Computed values

Task: estimate the r²SCAN+rVV10 result for atomic O adsorbed on hydroxylated wurtzite ZnO(0001), with 5.6 bridging OH per nm² (coverage 0.92 per nm²) (remark: the slab has an unscreened polarization field; a bond of the surface opens).
Answer: shortest bond from adsorbate O to surface Zn 2.04 Å and shortest bond from adsorbate O to surface O 1.48 Å

Task: estimate the scalar-relativistic r²SCAN result for a pair of neutral V and Hg atoms in vacuum (lowest state identified, spin-unrestricted SCF).
Answer: net number of unpaired spins (1.3 Å apart) 5, net number of unpaired spins (1.4 Å apart) 5, net number of unpaired spins (1.5 Å apart) 5, net number of unpaired spins (1.6 Å apart) 5, net number of unpaired spins (1.8 Å apart) 5 and net number of unpaired spins (2 Å apart) 5

Q: What does a collision-limit estimate on r²SCAN-D4//PBE0-D3(BJ) give for the gas-phase reaction InH2(vinyl) → InH2 + vinyl (remark: not checked against measurements)?
A: The log10 of an upper bound on the high-pressure rate constant in s⁻¹ (200 °C) is -12.3, the log10 of an upper bound on the high-pressure rate constant in s⁻¹ (300 °C) is -7.0 and the log10 of an upper bound on the high-pressure rate constant in s⁻¹ (400 °C) is -3.3.

Q: What does r2SCAN give for an O atom (bonded to 1 In, 1 Ga and 1 Zn; 2.63 Å from the defect) at interstitial H (charge -1; as H on metal; nearest metals Ga at 1.6 Å, Zn at 1.8 Å, Zn at 2.9 Å, Ga at 3.1 Å and Zn at 3.5 Å) in amorphous InGaZnO4 (remark: such values missed their lab check; a learned potential made the glass; usually not the lowest form at this charge; includes a lasting rearrangement of the glass)?
A: The quadrupole coupling C_Q of ¹⁷O is 4.33 MHz and the field-gradient asymmetry η is 0.55.

Task: estimate the r2SCAN result for N on O's site in amorphous In-Ga-Zn oxide (In:Ga:Zn = 1:1:4) (at an O site originally bonded to Zn at 1.97 Å, Zn at 1.97 Å, In at 2.08 Å, In at 2.48 Å) (remark: a learned potential made the glass; not checked against measurements, and a related check on crystals missed; the RPA puts such levels lower in energy; one site in one model).
Answer: transition level below conduction band (+1/-1) 0.48 eV

Q: What does HSE06 give for a Na-for-In substitution (Na_In) in c-In2O3 (charge-state-specific ground-state geometry) (remark: not checked against measurements)?
A: The lowest principal value of the elastic dipole (positive if it expands the crystal) (charge -2, Fermi level at the valence band top) is 6.0 eV, the middle principal value of the elastic dipole (positive if it expands the crystal) (charge -2, Fermi level at the valence band top) is 6.0 eV and the highest principal value of the elastic dipole (positive if it expands the crystal) (charge -2, Fermi level at the valence band top) is 6.9 eV.

Task: estimate the transition-state theory on r²SCAN+rVV10 result for trichloro(cyclopentadienyl)hafnium adsorbed on a full inhibitor layer of acetic acid (bound by AcOH + OH* → C2H3O2* + H2O; 3.4 per nm²) on a-SiO2 with a surface OH coverage of 4.1 per nm² (1.45 nm² supercell, gas pressure 10 Pa) (remark: not checked against measurements; one patch of a glass that a learned potential made; the slab has a lower form; with estimated vibrations).
Answer: log10 of the equilibrium fractional coverage by the intact molecule, ignoring reactions (250 °C) -7.0

Task: estimate the PBEsol result for Nb_4 cluster supported on a MoS2 monolayer (most stable configuration found, no reaction with the surface) (remark: the same calculation in r2SCAN+rVV10 missed its lab check; rests on an intact structure that is metastable against reacting with the surface).
Answer: binding energy per atom against isolated adatoms (positive if bound) 2.08 eV, energy to detach one atom as an isolated adatom 2.63 eV, energy per atom relative to the bulk metal 2.43 eV and energy to split into adsorbed clusters of 2 and 2 atoms 3.08 eV

Task: estimate the ωB97M-V//ωB97X-D3(BJ) result for the gas-phase unimolecular decomposition of the GeOCl cation to GeCl + O⁺ (remark: not checked against measurements).
Answer: dissociation energy at 0 K 8.21 eV

Task: estimate the ωB97X-D3(BJ) result for gaseous BMe(NMe2)⁻ (singlet, anion of: (dimethylamido)(methyl)boron) (remark: more diffuse functions might bind the anion more; the ion is at best metastable).
Answer: zero-point energy 3.276 eV

Task: estimate the r²SCAN on r²SCAN+rVV10 geometries result for a Xe atom (bonded to Ru of the surface) of reacted XeF2 (split into Xe (on Ru), F (on Al) and F (on Al and Ru)) on clean RuAl(110) surface (coverage 1.00 × 10¹⁴ cm⁻²) (remark: other products may be lower).
Answer: Bader charge of Xe (ground state) 0.07 e, Bader charge of Xe (with the core hole, counting its charge) 0.77 e and adsorbate's gain of Bader electrons with the core hole (which overstates the charge transfer) 0.35

Task: estimate the r²SCAN+rVV10 result for adsorbed IF5 on bare Cu(111) (undissociated, 1.14 molecules/nm²) (remark: partly dissociated, with a bond stretched by over 18%).
Answer: net Bader charge on the adsorbate -1.51 e and work function change on adsorption 0.30 eV

Q: What does r²SCAN-D4//ωB97X-D3(BJ) give for the gas-phase ion-pair formation e⁻ + MoCp2(OH)2 → MoCp2(OH)⁺ + OH⁻ + e⁻ (remark: not checked against measurements)?
A: The thermochemical threshold energy at 0 K is 7.04 eV.

Q: What does r2SCAN give for polar orthorhombic (Pca21) ZrO2 with La on 6.25% of the cation sites, compensating vacancies on 1.56% of the O sites and uncompensated vacancies on 3.12% of the O sites (stress-free, one quasi-random Zr30La2O61 cell, single domain, axis 1 the long one and 3 along the polarization as counted from fluorite) (remark: not checked against measurements; the gap is narrow, which makes responses unsure)?
A: The elastic constant C11 is 319 GPa, the elastic constant C22 is 347 GPa, the elastic constant C33 is 337 GPa, the elastic constant C23 is 117 GPa, the elastic constant C13 is 100 GPa and the elastic constant C12 is 127 GPa.

Task: estimate the r²SCAN-D4/SMD//B3LYP-D4 result for the aqueous cleavage of the In-O bond of In(OH)2(H2O)-OIn(OH)2(H2O) (a cluster model of In2O3) by HF (3 further explicit waters, etchant at 1 mol/L, a path on which the metal first binds the new group) (remark: this method missed its lab check; includes the metal's uptake of water; the metal may hold too few waters; forms with a further bridge, which can be much lower, were left out).
Answer: Gibbs energy of the reactant complex relative to the separated reactants (25 °C) -74.3 kJ/mol, Gibbs energy of the first transition state relative to the separated reactants (In-F forms, 25 °C) -36.4 kJ/mol, Gibbs energy of the intermediate relative to the separated reactants (with the bond whole and a new group other than water on the metal, 25 °C) -94.5 kJ/mol, Gibbs energy of the second transition state relative to the separated reactants (In-O breaks, 25 °C) -36.8 kJ/mol and Gibbs energy of the product complex relative to the separated reactants (25 °C) -51.1 kJ/mol

Task: estimate the rev-vdW-DF2//r²SCAN+rVV10 result for the etch step *RuO2F + *F → RuO2F2(g) (the Ru is an adatom, and takes F from the terrace) on Ru(0001) with its terrace covered by 1.0 F per nm² (1.01 nm² slab cell) (remark: not checked against measurements; a structure isn't fully relaxed).
Answer: reaction energy (to the adsorbed product in its lowest form found) 0.31 eV and desorption energy of the gaseous product (from its lowest adsorbed form found) 4.57 eV

Q: What does TASK on r²SCAN+rVV10 geometries give for a shorted capacitor of polar (Pca21) Hf0.5Zr0.5O2 (111) between Ru(0001) electrodes (6 cation planes thick, ordered alloy, hcp Ru strained to fit the film, abrupt single-domain model, polarization counted from cubic fluorite, with 1 O added for each outermost cation at its top interface) (remark: not checked against measurements)?
A: The difference between the polarities in the two interfaces' mean electron barrier (polarized up minus down) is -0.10 eV.

Task: estimate the r2SCAN result for Hg segregated at the Σ5 (210)[001] symmetric tilt grain boundary in fcc Al (most energetically favourable site, 1 impurity atom per 0.89 nm²).
Answer: shortest Hg-Al distance from the solute 2.92 Å and Voronoi volume of the Hg solute 20.3 Å³

Q: What does HSE06 + transition-state theory with a kT/h prefactor give for regular O atom near the a-Al2O3/a-InGaZnO4 interface (3.8 Å into the amorphous InGaZnO4 from interface 1, total charge +1, reaction: O-H → H on another O, sought towards the channel's middle) (remark: one path at one site in one model; not checked against measurements)?
A: The log10 of the zero-point-corrected reverse rate per second (at 125 °C) is -0.5 and the log10 of the zero-point-corrected reverse rate per second (at 400 °C) is 5.2.

Task: estimate the a collision-limit estimate on r²SCAN-D4//PBE0-D3(BJ) with Lindemann falloff result for the gas-phase reaction Ru(CO)4 → Ru(CO)3 + CO (remark: not checked against measurements).
Answer: log10 of an upper bound on the rate constant in s⁻¹ (300 °C, in 100 Pa of N2) 0.7

Q: What does HSE06 on r²SCAN geometries give for an In atom (bonded to 6 O; 3.66 Å from the defect) at an O vacancy (charge 0; the missing O was bonded to 1 Ga and 3 Zn; nearest metals Zn at 1.5 Å, Zn at 1.6 Å, Zn at 1.6 Å, Ga at 2.7 Å and In at 3.5 Å) in amorphous In-Ga-Zn oxide (In:Ga:Zn = 1:2:1) (remark: such values missed their lab check, which had only other elements; a learned potential made the glass)?
A: The quadrupole coupling C_Q of ¹¹⁵In is -214 MHz.

Q: What does r²SCAN+rVV10 give for the reaction Mo(C6H6)2 → Mo(C6H6)* + C6H6 on Si(100) (2×1) reconstructed surface with every dimer atom capped by one H (in-plane cell area 1.18 nm²) (remark: not checked against measurements; a structure isn't fully relaxed; other bonds change too)?
A: The reaction energy (from the separated reactants to the adsorbed products) is 0.03 eV and the reaction energy (from the separated reactants to the separated products) is 0.41 eV.

Task: estimate the harmonic transition-state theory on optB88-vdW//rev-vdW-DF2 result for the reaction of adsorbed PtF2 with adsorbed H to give adsorbed PtF and HF on silicon-terminated PtSi(011) (lattice constants b < a < c) (remark: the same calculation in rev-vdW-DF2 missed its lab check on barriers; only an estimate, as no saddle converged; further bonds break past the saddle).
Answer: log10 of the backward rate constant in s⁻¹ (300 °C, per site at unit coverages) 1.1

Q: What does HSE06 give for a Cu-for-Zr substitution (Cu_Zr) in monoclinic O2Zr [P2_1/c] (charge +1, spin 1, about C1 symmetry, nucleus: Zr with 7 O at 2.04 to 2.36 Å, 2.36 Å from the atom with the most spin) (remark: hardly checked against measurements for such a metal; a lower, rearranged state exists; the isotropic part is numerically unsure by about 3 MHz; the isotropic part lacks core polarization)?
A: The principal ⁹¹Zr hyperfine value (smallest in size) is 8.85 MHz, the principal ⁹¹Zr hyperfine value (middle in size) is 9.59 MHz and the principal ⁹¹Zr hyperfine value (largest in size) is 10.0 MHz.